Task: estimate the revPBE+D3(BJ) result for a neutral Se antisite on the Te site (Se_Te) in a sheet of Bi2Se2Te (35-atom cell).
Answer: conduction band minimum below the vacuum level 4.8 eV

Task: estimate the PET-OMat-S (machine-learned potential) result for a neutral N-site vacancy (V_N) (site 4 of 6) in trigonal Y4InAlN6 (P3m1) (36-atom cell, from the pure elements).
Answer: ΔEf 3.0 eV

Q: What does r2SCAN give for the (0001) surface of hexagonal Rh3Al (P63/mmc) (8.6 Å film)?
A: The mean density of states in a window of roughly ±0.2 eV centred on EF is 1.096 states/eV per atom.

Task: estimate the PBEsol result for the (1 1 0) surface of orthorhombic SiO2 (C2221) (13.0 Å film).
Answer: ionisation energy 6.5 eV
Experiment gives SiO2 (amorphous) an ionisation energy of 9.4 eV.

Q: What does PBEsol give for Ga3AlN3P (Cm)?
A: The lowest zone-centre optic mode frequency (negative when imaginary) is 89.92 cm⁻¹.

Task: estimate the r2SCAN result for monoclinic TaNbMo2As8 (Cm).
Answer: mean density of states in a window of roughly ±0.4 eV centred on EF 0.299 states/eV per atom

Q: What does HSE03 give for a sheet of Pt2SSe3 (remark: doubtful)?
A: The ionisation energy is 6.3 eV.

Q: What does PBEsol give for Cl on the N site (Cl_N) in osbornite (TiN) (1 in 16)?
A: The mean density of states in a window of roughly ±0.4 eV centred on EF is 0.399 states/eV per atom.

Q: What does PBE+U+D3(BJ) give for the (11-20) surface of delafossite LaCuO2 (R-3m) (5.7 Å film)?
A: The conduction band minimum below the vacuum level is 1.1 eV.

Q: What does WC give for tetragonal TiNbO4 (I-4m2)?
A: The magnetization M is 0.1 Bohr magnetons per atom.

Task: estimate the r2SCAN result for the (10-11) surface of rhombohedral C (R-3) (7.1 Å film, hydrogen-capped).
Answer: excess energy per unit surface area vs. the bulk and free H2 molecules -1.678 J/m2

Q: What does PBE give for the (100) surface of AgCoGaO3 (Pmn21) (8.0 Å film)?
A: The magnetization M is 0.5 Bohr magnetons per atom.

Q: What does LDA give for N on the O site (N_O) (next to 4 Zn) in trigonal CdZn2O3 (P3m1) (16.7% N) (remark: doubtful)?
A: The total spin moment per cell is 0.250 μ_B and the maximum local spin moment is 0.137 μ_B.

Task: estimate the LDA result for orthorhombic Cs4Cl3Br (Pmmm).
Answer: calculated widest gap in the density of states around EF 4.565 eV and calculated electronic gap between occupied and empty levels 4.565 eV

Q: What does PBEsol give for monoclinic Zr2HfPbSi2O12 (C2) (remark: doubtful)?
A: The hole eff. mass (directional harmonic avg.) is 4.553 m_e.

Q: What does PBE give for Ni on the Co site (Ni_Co) in cubic Laves phase TaCo2 (1 in 16)?
A: The cell length a is 6.721 Å, the average distance from the dopant site to its 6 nearest neighbors is 2.383 Å and the relative change in mean atomic volume is 0.126 %.

Q: What does PW91 give for the (10-10) surface of Fe2P-type Pt2Ge (5.9 Å film)?
A: The WF is 5.1 eV.

Q: What does LDA give for a thin (110)-oriented layer of MnGa (about 9 Å thick ({100} on the underlying cubic axes), with Pt for the outermost Ga)?
A: The mean density of states in a window of roughly ±0.2 eV centred on EF is 0.721 states/eV per atom, the near-EF spin polarization is -24.38 % and the maximum local spin moment is 3.416 μ_B.

Task: estimate the PBE result for the (11-20) surface of w-BN (P63mc) (8.9 Å film).
Answer: ionisation energy 6.6 eV

Q: What does PBEsol give for N on the O site (N_O) (site 1 of 2) in orthorhombic TiO2 (Imma) (under +3% of biaxial strain in the (100) plane, 5% N)?
A: The total spin moment per cell is 1 μ_B and the maximum local spin moment is 0.505 μ_B.

Task: estimate the optB88-vdW result for monoclinic TiTaSi4 (C2/m).
Answer: mean density of states in a window of roughly ±0.4 eV centred on EF 0.405 states/eV per atom

Task: estimate the LDA result for a neutral O-site vacancy (V_O) (next to 1 Ge) in monoclinic Hf2GeSiO8 (C2) (24-atom cell, from the pure elements) (remark: doubtful: it includes the strain energy of another functional's geometry).
Answer: ΔEf 4.5 eV

Q: What does PBE+D3(BJ) give for monoclinic AlInB4N6 (Cm) (remark: doubtful: it includes the strain energy of another functional's geometry)?
A: The ΔEf is -0.7 eV/atom.

Task: estimate the PBE+D3(BJ) result for a two-dimensional (2D) nanosheet of beta-GaTe (3 layers).
Answer: cleavage energy 0.3 J/m2